Zn₃S₂Te [P3m1, #156] was studied in r2SCAN meta-GGA (remark: doubtful: it includes the strain energy of another functional's geometry), where its formation energy per atom equals -0.77 eV per atom.
Within SCAN, LiCl [P63mc] is found to have a formation energy per atom of -2.09 eV per atom. Experimentally, LiCl (cubic, Fm-3m) has a formation enthalpy of -408.8 kJ/mol (298 K).
ordered In₀.₅Al₀.₅As₀.₅Sb₀.₂₅P₀.₂₅ [P1, #1] (P1 atomic arrangement with 67% mixed pairs) was studied in DFT (PBE), where its formation energy per atom equals -0.29 eV per atom.
Within r2SCAN meta-GGA, SrCaHf2O6 [P4/mmm] (remark: doubtful: it includes the strain energy of another functional's geometry) is found to have a formation energy per atom of -3.65 eV per atom.
Within PET-OMat-S (machine-learned potential), Ga₂InSb₂As [Imm2, #44] is found to have a formation energy per atom of -0.18 eV per atom.
Within PET-OMAD-S (machine-learned potential), AlB5N3As3 [Cm] is found to have a formation energy per atom of -0.19 eV per atom.
calcium zirconium lead oxide (Ca₂ZrPbO₆) [P4/mmm, #123] was studied in SevenNet-l3i5 (machine-learned potential), where its formation energy per atom equals -2.26 eV per atom.
Within SevenNet-0 (machine-learned potential), ordered In₀.₅Ga₀.₅As₀.₅Sb₀.₅ [Pm, #6] is found to have a formation energy per atom of -0.18 eV per atom.
La2S2Se [P-3m1] was studied in PBE+D3(BJ), where its formation energy per atom equals -1.68 eV per atom.
Within vdW-DF-C09, GaBNP [Pmm2, #25] (remark: doubtful: it includes the strain energy of another functional's geometry) is found to have a formation energy per atom of 0.40 eV per atom.
MoK₂Cl₃Br₃ [R3m, #160] was studied in DFT (PBE), where its formation energy per atom equals -1.33 eV per atom.
InAlS3 [Cm] was studied in PBE+D3(BJ), where its formation energy per atom equals -0.87 eV per atom.